{"formula": "Zr2Br3Cl", "sg": "#8", "case": "start: r²SCAN", "xc": "GW (G0W0@r2SCAN)", "calculated bandgap energy [eV]": 1.0}